According to r2SCAN and r2SCAN+rVV10, Tl2(C2H2O4)(C2O4) (P21/c) has a highest polar longitudinal frequency of 2733 cm-1.